First-principles data

- stishovite (SiO₂): r2SCAN+rVV10 volumetric mass density 4.29 g/cc, cohesive energy E_c 6.47 eV/atom [measured: density 4.287 g/cm³ (stishovite, X-ray density), cohesive energy 1809.7 kJ/mol, or 6.252 eV per atom (stishovite, 298 K, enthalpy of atomisation from thermochemical data)]
- TiNb2O4 in P1: r2SCAN+U volumetric mass density 5.43 g/cc, signed distance to the hull of all other phases (positive above) 60 meV/atom
- NaFeSe₂ in C2/c, #15: HSE06 computed minimum direct energy gap 1.69 eV
- ScTiFeCo₃GaAl in R3m, #160: r²SCAN magnetic moment per atom 0.00 μB/atom
- NiFe₂SiO₆ in P2/c, #13: r2SCAN+U ΔE_f -2.00 eV/atom
- K3MnGa2O6(OH)4 in Cm: r²SCAN magnetic moment per atom 0.00 μB/atom
- BiNi2AlO6 in P4/nmm: r2SCAN+U+rVV10 ΔE_f -1.49 eV/atom
- Mo₃S₇ in P1̄, #2: r2SCAN+rVV10 computed electronic band gap 1.11 eV
- ScTi₄Cu₈Zn₃ in Pm3̄m, #221: GGA-PBEsol volumetric mass density 7.22 g/cc, signed distance to the hull of all other phases (positive above) 87 meV/atom, density of states at the Fermi level 0.71 per eV per atom
- Ba₂Mn₂O₅ in C2, #5, (101) facet: r²SCAN γ_surf 1.00 J/m^2
- Ba₂Fe₂O₅ in Ama2, #40, (100) facet: r²SCAN γ_surf 0.78 J/m^2
- Ta₂MoN₅ in C2, #5: r²SCAN computed minimum direct energy gap 1.31 eV
- YAu₃S₃ in R3̄c, #167: r2SCAN+rVV10 atomic volume 22.9 Å3/atom
- Fe₂AlS₄ in R3m, #160: r²SCAN ΔE_f -0.78 eV/atom
- TaMo₂O₆ in Pna2₁, #33: r2SCAN+U volumetric mass density 7.35 g/cc, signed distance to the hull of all other phases (positive above) 28 meV/atom
- CrRh3O6 in P2/c: r2SCAN+U computed minimum direct energy gap 1.10 eV